Computed values

monoclinic ordered ZnSe0.25S0.5Te0.25 (space group No. 8)
functional: PET-MAD-S 1.6 (machine-learned potential)
formation energy per atom: -0.82 eV/atom

cubic MgZnAl (space group No. 216)
functional: DFT (PBEsol)
formation energy per atom: 0.02 eV/atom

cubic TaRhCoCu (space group No. 216)
functional: AM05
formation energy per atom: -0.25 eV/atom

tetragonal SnGe4C (space group No. 119)
functional: SOGGA
formation energy per atom: 0.49 eV/atom

tetragonal CdZr2Au3 (space group No. 123)
functional: r2SCAN meta-GGA
formation energy per atom: -0.47 eV/atom

trigonal AlB2P2Sb (space group No. 156)
functional: RPA@r2SCAN
formation energy per atom: -0.12 eV/atom

tetragonal ordered In0.5Ga0.25Al0.25Sb (space group No. 115)
functional: DFT (PBEsol)
formation energy per atom: -0.08 eV/atom

NaSrIrH6 (space group F-43m)
functional: SevenNet-l3i5 (machine-learned potential)
formation energy per atom: -0.52 eV/atom